Calculated properties

Task: estimate the DFT-PBE result for gadolinium oxyselenide (P3̄m1, #164) (uniaxial strain ε = -1.2% along [0001]).
Answer: hole conductivity effective mass (directional harmonic mean) 0.665 mₑ, largest local magnetic moment (spin contribution) 6.770 μ_B, strain energy per atom 1.238 meV/atom and uniaxial stress σ (positive in tension) -1.694 GPa

Q: What does DFT-r2SCAN give for ordered Ge₀.₂₅Si₀.₇₅O₂ (C2/m, #12) ((100) in-plane biaxial strain of +2%)?
A: The hole conductivity effective mass (directional harmonic mean) is 1.296 mₑ, the strain energy per atom is 11.72 meV/atom and the average in-plane stress (σxx + σyy)/2 (tensile > 0) is 11.41 GPa.

Task: estimate the rev-vdW-DF2 result for germanium(II) fluoride (P2₁2₁2₁, #19).
Answer: hole conductivity effective mass (directional harmonic mean) 2.463 mₑ

Task: estimate the mBJ result for sodium tetrahydrogallate (P4₂/nmc, #137).
Answer: hole conductivity effective mass (directional harmonic mean) 1.253 mₑ

Task: estimate the vdW-DF-C09 result for ordered Mg₀.₇₅Cd₀.₂₅O (C2/m, #12).
Answer: hole conductivity effective mass (directional harmonic mean) 1.216 mₑ

Task: estimate the PW91 result for MgCdSnO3 (P3m1) (remark: doubtful: the gap is so narrow that the bands may be inverted).
Answer: hole conductivity effective mass (directional harmonic mean) 1.305 mₑ

Q: What does DFT-r2SCAN give for BaPbZrSnO₆ (Pmm2, #25)?
A: The hole conductivity effective mass (directional harmonic mean) is 0.717 mₑ.

Task: estimate the DFT-PBEsol result for Y2GeSiO7 (C2/m) (-2% uniaxial strain along [100]) (remark: doubtful).
Answer: hole conductivity effective mass (directional harmonic mean) 3.211 mₑ

Task: estimate the LDA+U result for Hf3TiO8 (C222) (-1% biaxial strain in the (001) plane) (remark: doubtful).
Answer: hole conductivity effective mass (directional harmonic mean) 2.696 mₑ

Task: estimate the DFT-PBEsol result for KCuTiN2 (P-4m2) (-0.5% biaxial strain in the (001) plane).
Answer: hole conductivity effective mass (directional harmonic mean) 1.575 mₑ, strain energy per atom 0.922 meV/atom and average in-plane stress (σxx + σyy)/2 (tensile > 0) -1.368 GPa

Task: estimate the DFT-PBE result for Ba₂LaTaO₆ (C2/m, #12) (remark: doubtful).
Answer: hole conductivity effective mass (directional harmonic mean) 1.968 mₑ

Task: estimate the RPBE result for ordered Sc₀.₅Al₀.₅N (Cm, #8) (cell parameters taken from ScGaN₂) (remark: doubtful).
Answer: hole conductivity effective mass (directional harmonic mean) 5.046 mₑ

Task: estimate the r2SCAN+D3(BJ) result for cadmium(II) iodide (P4₂/nmc, #137) (remark: doubtful).
Answer: hole conductivity effective mass (directional harmonic mean) 0.758 mₑ

Q: What does DFT-PBE give for Sc₄InGaN₆ (C2/m, #12) (remark: doubtful)?
A: The hole conductivity effective mass (directional harmonic mean) is 0.457 mₑ.

Task: estimate the PBE+D3(BJ) result for MgCdZn2O4 (P3m1) (-1.5% biaxial strain in the (0001) plane).
Answer: hole conductivity effective mass (directional harmonic mean) 0.573 mₑ

Task: estimate the DFT-PBE result for Y2ScAsN4 (Pmm2) (remark: doubtful: the gap is so narrow that the bands may be inverted).
Answer: hole conductivity effective mass (directional harmonic mean) 0.213 mₑ